DFT results

Ga2SrP2 (space group P63/mmc, No. 194) by evGW0@r²SCAN -> calculated smallest direct gap 1.361 eV